Calculated properties

compound	symmetry	case	theory	remark	result	lab value
cubic Sc₂O₃	Ia3̄	-	r2SCAN+rVV10	-	calculated density 3.88 g/cm^3; energy relative to competing phases -886 meV per atom; E_coh 7.31 eV atom⁻¹	density = 3.864 g/cm³ (powder, given as specific gravity), cohesive energy = 7.07 eV per atom (heats of formation)
K₄BeP₂	R3̄m	-	r2SCAN+rVV10	-	net magnetization 0.00 Bohr magnetons per atom	-
Cu₃NiO₆	Cmmm	-	r²SCAN	the magnetic order is undecided	net magnetization 0.22 Bohr magnetons per atom	-
CuSbS3	R-3	temperature: 300	Boltzmann equation in the hybrid HSE06+D3	-	average lattice thermal conductivity at room temperature from the Boltzmann transport equation (HSE06) 11.06 W/mK; κ_L along the lowest-κ direction at room temperature (HSE06, BTE) 2.40 W/mK; κ_L,max/κ_L,min at room temperature (HSE06, BTE) 6.41; mean relative phonon linewidth at room temperature (BTE, HSE06) 1.61 %; coherence (tunnelling) conductivity normalised to total κ_L at room temperature (HSE06 + BTE) 1.12 %	-
In₂Ga(101)	I4/mcm	-	r2SCAN+rVV10	-	electron work function 4.12 eV	-
PtAg₈	I4/mmm	-	the Boltzmann equation for a metal (on r2SCAN's electron-phonon coupling, with PBEsol's spin-orbit correction)	-	electronic mean free path ℓ at room temperature from r²SCAN, with any spin–orbit coupling correction included 39.1 nm; r2SCAN electron-phonon resistivity at room temperature, SOC-corrected where applicable 3.44 μΩ·cm; ρ(300 K) for 8 nm × 8 nm wire (r2SCAN, SOC-corrected where applicable) 13.1 μΩ·cm; Drude momentum relaxation time of electrons at room temperature in r2SCAN, with any spin-orbit coupling correction included 34.6 fs; resistivity anisotropy ρ_max/ρ_min (r2SCAN, with any spin-orbit correction) 1.28; ρ_ph(300 K) along the best-conducting direction (r2SCAN, SOC-corrected where applicable) 3.19 μΩ·cm	-
Ca₂Pt₇HgP₃	I4̄m2	-	r²SCAN	-	net magnetization 0.00 Bohr magnetons per atom	-
TiSnO4	I41md	-	r²SCAN	-	net magnetization 0.00 Bohr magnetons per atom	-
Hf₃Al₃N	Fd3̄m	-	Boltzmann equation in r2SCAN	without scattering by electrons; metallic, and in good metals electrons carry most of the heat; the lattice part leaves out scattering by electrons, so may be too high	highest-to-lowest directional ratio of lattice thermal conductivity κ_l at room temperature obtained by solving the BTE with r2SCAN force constants 1.00; smallest principal value of the lattice thermal conductivity tensor at room temperature from the Boltzmann transport equation with r²SCAN 6.21 W/mK; r2SCAN direction-averaged lattice thermal conductivity κ_L at room temperature 6.2 W/mK	-
Pb₂HfZrO₆(011̄2)	R3	-	r²SCAN	may be polar	surface energy per unit area 1.14 J m⁻²	-
PtAu₂Sn₄(101̄1)	R3̄m	-	r2SCAN+rVV10	-	surface energy per unit area 0.74 J m⁻²	-
V₅Ge₂B	I4/mcm	-	r²SCAN	-	ΔE_f -0.50 eV atom⁻¹	-
Zn2TeSe	P-4m2	(112) surface	r2SCAN+rVV10	-	ionization energy 5.61 eV	-
Sc₉Al₃N₂(101̄2)	P3̄m1	-	r²SCAN	-	surface energy per unit area 1.57 J m⁻²	-
PrNdTe	I4/mmm	-	rev-vdW-DF2	-	calculated density 7.61 g/cm^3; energy relative to competing phases -16 meV per atom; density of states at the Fermi level 0.82 per eV per atom	-
CuZnAuSiTe₄(001)	I4̄	-	r2SCAN+rVV10	may be polar	surface energy per unit area 0.46 J m⁻²	-
Sc₅Tc	C2/m	-	r2SCAN, with independent particles	-	film extinction coefficient at 193 nm 1.58; 193 nm refractive index (RI) of the film 0.97; thickness giving an optical density (OD) of 3 at a wavelength of 193 nm 72 nm	-
Sr₄Ta₆O₁₉	I23	-	the Bethe-Salpeter equation (on r2SCAN's bands)	-	E_b^BSE (lowest singlet exciton) 0.358 eV; energy of the lowest singlet exciton relative to the lowest triplet 0.800 meV; energy of the first non-dark singlet exciton relative to the lowest singlet 219 meV	-
Mn₃Fe₃(PO₄)₄	P1̄	-	r²SCAN	-	TD-DFT reflectivity R at λ = 58.4 nm 11.3 %; TD-DFT reflectivity R at λ = 30.4 nm 0.87 %; attenuation length at a wavelength of 58.4 nm from time-dependent DFT 7.1 nm; attenuation length at a wavelength of 30.4 nm from time-dependent DFT 18.9 nm	-
FeAl₆	Cmcm	-	r²SCAN	-	mean atomic volume 14.7 Å³/atom	-
SnSe₅(401)	C2/m	-	r²SCAN	may be polar	surface energy per unit area 0.13 J m⁻²	-
La₂InO₂	I4/mmm	-	Boltzmann equation in r2SCAN	-	relative coherence contribution to the lattice thermal conductivity at room temperature (BTE, r2SCAN) 2.39 %; r2SCAN BTE mode-averaged phonon linewidth normalized by frequency at room temperature 2.61 %	-
InZr₃N₂	P6₃/mmc	-	r²SCAN	-	ρ(300 K) for 8 nm × 8 nm wire from r2SCAN 114.1 μΩ·cm	-
MgMo₂O₄	Fd3̄m	-	r2SCAN+U with independent particles and r2SCAN+U's gap, at 589 nm	-	Δn at 589 nm (for hν < direct E_g) 0.011; sub-direct-gap refractive index n(589 nm) 2.21	-